{"compound": "gas-phase DEA channel Al(GeH3)Cl2 + e⁻ → AlCl2 + GeH3⁻", "method": "CCSD(T)//ωB97X-D3(BJ)", "remark": "not checked against measurements", "thermochemical onset at 0 K [eV]": 1.38}